3C-carborundum was studied in PBE, where its energy relative to the Pmma phase equals -772.2 meV per atom.